Computed values

formula, symmetry, case, method, remark, result
χ-WCo3, -, "biaxially strained by +2.4% in the (0001) plane, cell otherwise fixed", PET-OMat-S (machine-learned potential), -, "energy relative to the unstrained cell 24.11 meV/atom; mean in-plane stress, positive in tension 13.50 GPa"
Al (aluminium), #166, pressure: 5 GPa, HSE06 hybrid DFT, doubtful: it includes the strain energy of another functional's geometry, enthalpy relative to the bcc structure -88.54 meV/atom
Na2AlH5, #123, -, r²SCAN+SOC, -, mean electron mass 0.45 m_e
Ti5Co4Al, #123, biaxially strained by -3% in the (110) plane, AM05, doubtful, density of states within about 0.2 eV of the Fermi level 1.177 states/eV per atom
Cd3ZnS3Te, P3m1, +2% uniaxial strain along [11-20], HSE06 hybrid DFT, -, theoretical smallest direct gap 0.593 eV
ordered Mg0.25Cd0.75S0.25Se0.75, #156, -, r²SCANh, -, theoretical smallest direct gap 2.070 eV
Zr8Co3Cu, #21, -, r2SCAN meta-GGA, -, longest distance from Zr to its first shell of neighbours 3.495 Å
Sr2CN2H2, P-3m1, -, r2SCAN meta-GGA, -, elastic constant C13 33.21 GPa; elastic constant C33 99.47 GPa; elastic constant C44 3.38 GPa; Poisson's ratio (Hill average) 0.387; longitudinal speed of sound in a polycrystal 4.625 km/s; transverse speed of sound in a polycrystal 1.988 km/s